Simulation summary

Calculations on ordered NiGe0.5Si0.5 [Pmc21] (uniaxial strain ∥ [100]: +1.6%) with r2SCAN meta-GGA (remark: doubtful: the k-mesh, or the interpolation on it, may be too coarse) yield a DOS within ~0.2 eV of E_F of 0.265 states/eV per atom.